- HfZrO4 [Pc], Si on Hf's site next to Sr on Hf's site, polar orthorhombic phase, Hf and Zr in alternate (001) planes, charge -1, spin 1/2, about C1 symmetry: DD-PBE0 on HSE06 geometries (remark: this charge is never the stable one) net spin on all the Hf atoms -0.01 electrons, net spin on all the O atoms 1.01 electrons, net spin on all the Si atoms 0.00 electrons, net spin on all the Sr atoms 0.01 electrons, net spin on all the Zr atoms -0.01 electrons
- o-HfO2 [Pca21], In replacing Hf, +1 charge state, S = 1, near-C1 symmetry: PBEsol on HSE06 geometries (remark: a lower, rearranged state exists; the electron may be partly the host's own) net spin on all the Hf atoms -0.06 electrons, net spin on all the In atoms 0.00 electrons, net spin on all the O atoms 2.06 electrons
- β-Si3N4, Hf replacing Si next to a Si-on-N antisite defect, q = 0, S = 1/2, 3-fold coordinated N site with a mean Si–N distance of 1.74 Å, approximate C1 symmetry: hybrid DFT (HSE06) net spin on all the Hf atoms 0.20 electrons, net spin on all the N atoms 0.24 electrons, net spin on all the Si atoms 0.56 electrons
- HfSiO4 [I41/amd], Ti on Hf's site, charge -1, spin 1/2, about D2d symmetry: DD-PBE0 on HSE06 geometries net spin on all the Hf atoms 0.00 electrons, net spin on all the O atoms 0.07 electrons, net spin on all the Si atoms 0.01 electrons, net spin on all the Ti atoms 0.92 electrons